DFT results

Crystal, Symmetry, Case, Method, Remark, Change in unrelaxed cleavage energy per Pb atom with respect to the pristine crystal [eV], Maximum traction under rigid separation (estimated at the r2SCAN peak-traction opening) [GPa], "Peak traction change Δσ_max/σ_max,0 relative to the pure crystal (estimated at the r²SCAN peak opening) [%]"
silicon (Si), Fd-3m, "brittle cleavage along a (111) sheet of Pb solutes occupying Si lattice sites, 1.95 Pb atoms/nm² (1 per 4 primitive surface cells), charge-neutral supercell, cleaved between atomic layers 2.36 Å apart", r2SCAN+rVV10 on r2SCAN geometries, not checked against measurements, -0.64, 21.3, -6.4
copper (Cu), Fm-3m, "brittle cleavage along a (111) sheet of Pb solutes occupying Cu lattice sites, 4.52 Pb atoms/nm² (1 per 4 primitive surface cells), charge-neutral supercell, cleaved between atomic layers 2.06 Å apart", PBEsol on rescaled r2SCAN geometries, not checked against measurements, -1.52, 16.2, -31.7